r²SCAN-D4//ωB97X-D3(BJ) run on gas-phase dissociative electron attachment e⁻ + SiH3(tBu) → SiH3 + tBu⁻ (remark: not checked against measurements) finished: reaction threshold energy from thermochemistry at 0 K = 3.17 eV